DFT results

Cd6STe5 [P3m1, trigonal], neutral fluorine interstitial defect, vs. pure elements, 36 atoms/cell | WC (remark: doubtful: it includes the strain energy of another functional's geometry) | E_f: -2.02 eV
Mg14GaSn [P-6m2], neutral Sn-on-Mg antisite (next to 1 Ga, 10 Mg and 1 Sn), 32-atom cell | hybrid DFT (HSE06) | near-Fermi-level density of states (DOS, window half-width ≈ 0.4 eV): 0.359 states/eV per atom